Computed values

[r2SCAN meta-GGA] Pt2FeGe (platinum iron germanide) (Fmmm, no. 69): mean Bader basin volume V_Bader of Pt = 17.8 Å³, mean Bader basin volume V_Bader of Fe = 10.4 Å³, mean Bader basin volume V_Bader of Ge = 12.2 Å³
[r2SCAN meta-GGA] La3IrAl3Si2 (lanthanum iridium aluminum silicide) (P-62m, no. 189): stiffness coefficient c11 = 111 GPa, stiffness coefficient c12 = 56.8 GPa, stiffness coefficient c13 = 63.0 GPa, stiffness coefficient c33 = 179 GPa, stiffness coefficient c44 = 80.0 GPa